First-principles data

crystal & space group & method & result \\
\hline
ZnVO(AsO4) & Pnma & r²SCAN & hole mass (along b) 1.8 m_e; hole mass (along c) 49 m_e \\
CsPbInBr6 & P312 & r2SCAN+rVV10 & hole mass (in the ab plane) 18 m_e; hole mass (along c) 24 m_e \\
La2TeS2 & Immm & r2SCAN+rVV10 & hole mass (along b) 1.7 m_e; hole mass (along a) 3.5 m_e; hole mass (along c) 17 m_e \\
Zn3AsICl2 & Pm & r2SCAN+rVV10 & hole mass (along b) 0.15 m_e; hole mass (at 6° from c) 1.7 m_e; hole mass (at 6° from the normal to the bc plane) 3.4 m_e \\
EuReH9 & Cmcm & r²SCAN & hole mass (along c) 20 m_e; hole mass (along a) 21 m_e; hole mass (along b) 23 m_e \\
KIn2Sn2Cl7 & Imm2 & r2SCAN+rVV10 & hole mass (along a) 0.26 m_e; hole mass (along c) 2.3 m_e \\
Li6Co2O7 & P-1 & r2SCAN+U & hole mass (at 17° from [10−1]) 2.1 m_e; hole mass (at 19° from [01−1]) 5.6 m_e; hole mass (at 7° from [111]) 7.1 m_e \\
C16H10N4 & C2 & r2SCAN+rVV10 & hole mass (at 8° from [10−1]) 3.2 m_e; hole mass (along b) 3.7 m_e; hole mass (at 23° from the normal to the ab plane) 5.2 m_e \\